{"compound": "Y₃Sc₂AlN₆", "space_group": "P3m1, #156", "system": "(0001) biaxial strain, ε = -3%", "method": "DFT (PBE)", "lattice constant a [Å]": 3.202, "lattice constant c [Å]": 16.27, "density [g/cm³]": 5.378, "mean distance to the nearest neighbour [Å]": 2.268, "shortest distance from Y to its first shell of neighbours [Å]": 2.357, "longest distance from Y to its first shell of neighbours [Å]": 2.366}
{"compound": "HfSiO4", "space_group": "P-4m2", "system": "at 5 GPa", "method": "DFT (PBEsol)", "lattice constant a [Å]": 3.298, "lattice constant c [Å]": 5.284, "density [g/cm³]": 7.815, "mean distance to the nearest neighbour [Å]": 1.875, "expt.": "HfSiO4 (zircon type (hafnon), I41/amd) at ambient pressure: density 6.97 g/cm³ (synthetic)"}
{"compound": "AlBN₂", "space_group": "P3m1, #156", "system": "under 4 GPa pressure", "method": "DFT (PBEsol)", "lattice constant a [Å]": 2.835, "lattice constant c [Å]": 4.647, "density [g/cm³]": 3.379, "mean distance to the nearest neighbour [Å]": 1.634}
{"compound": "K3Mn2Tl", "space_group": "Cmce", "method": "DFT (PBE)", "lattice constant a [Å]": 14.90, "lattice constant b [Å]": 14.91, "lattice constant c [Å]": 8.603}